Computed values

[GGA-PBE] Mg4CdO5 in No. 71 (remark: without LO-TO splitting): top zone-centre optical mode = 594 cm^-1
[GGA-PBE] RbKGeF6 in No. 156 (remark: without LO-TO splitting): top zone-centre optical mode = 557 cm^-1
[SevenNet-l3i5+D3(BJ) (machine-learned potential)] MgHfTiO5 in C2/m (remark: without LO-TO splitting): top zone-centre optical mode = 752 cm^-1
[GGA-PBEsol] TiNbGe4 in No. 22 (remark: without LO-TO splitting): top zone-centre optical mode = 290 cm^-1